Calculations on Rb2Sn2O5 [P4/mmm] with optB88-vdW yield a frequency of the lowest Γ-point optical mode (negative values denote imaginary frequencies) of 82.48 cm-1.

Calculations on Ga₂InP₃ [P3m1] (+0.5% isotropic strain within the (0001) plane) with DFT (PBEsol) yield a frequency of the lowest Γ-point optical mode (negative values denote imaginary frequencies) of 55.77 cm-1.

Calculations on Mg4S2SeTe [P3m1] with DFT (PBEsol) yield a frequency of the lowest Γ-point optical mode (negative values denote imaginary frequencies) of 34.40 cm-1.

With SevenNet-0 (machine-learned potential), we obtain for ordered TaAs₀.₅P₀.₅ [P6̄m2] (+1% axial strain in the [112̄0] direction) a frequency of the lowest Γ-point optical mode (negative values denote imaginary frequencies) of 106.6 cm-1.

Calculations on PbK₂GeO₄ [C2] with SevenNet-0+D3(BJ) (machine-learned potential) yield a frequency of the lowest Γ-point optical mode (negative values denote imaginary frequencies) of 52.91 cm-1.

With PBE+D3(BJ), we obtain for Mg₂AsCl [P3m1] (+2.4% isotropic strain within the (0001) plane) a frequency of the lowest Γ-point optical mode (negative values denote imaginary frequencies) of 90.07 cm-1.

With DFT (PBEsol), we obtain for CdZrO3 [Pm-3m] (on the lattice of CaZrO3) a frequency of the lowest Γ-point optical mode (negative values denote imaginary frequencies) of -248.8 cm-1.

With MACE-MPA-0 (machine-learned potential), we obtain for Co₃TaLi₄O₈ [R3̄m] a frequency of the lowest Γ-point optical mode (negative values denote imaginary frequencies) of 96.83 cm-1.

Calculations on SnTiS₄ [P3̄m1] (+0.8% isotropic strain within the (0001) plane) with PBE+D3(BJ) yield a frequency of the lowest Γ-point optical mode (negative values denote imaginary frequencies) of 33.08 cm-1.

With DFT (PBE), we obtain for Al2NP [P3m1] (at 15 GPa) a frequency of the lowest Γ-point optical mode (negative values denote imaginary frequencies) of 139.1 cm-1.

Calculations on Co₂P [Fm3̄m] (+0.75% isotropic strain within the (001) plane) with PET-OMat-S (machine-learned potential) yield a frequency of the lowest Γ-point optical mode (negative values denote imaginary frequencies) of 281.3 cm-1.

Calculations on Mg3P2 [P-3m1] with r2SCAN meta-GGA yield a frequency of the lowest Γ-point optical mode (negative values denote imaginary frequencies) of 149.3 cm-1.

With DFT (PBEsol), we obtain for hexagonal ReB₂ (+2% axial strain in the [11̄00] direction) a frequency of the lowest Γ-point optical mode (negative values denote imaginary frequencies) of 149.2 cm-1.

With PET-OMat-S (machine-learned potential), we obtain for WSnYbO₆ [P4mm] a frequency of the lowest Γ-point optical mode (negative values denote imaginary frequencies) of -92.06 cm-1.

With PET-OMat-S (machine-learned potential), we obtain for ordered W₀.₅Mo₀.₅ [Cmmm] (+1.6% uniaxial deformation along [001], cell otherwise fixed) a frequency of the lowest Γ-point optical mode (negative values denote imaginary frequencies) of 129.9 cm-1.

Calculations on MoHfN [Pm] with PET-OMat-S (machine-learned potential) yield a frequency of the lowest Γ-point optical mode (negative values denote imaginary frequencies) of 76.53 cm-1.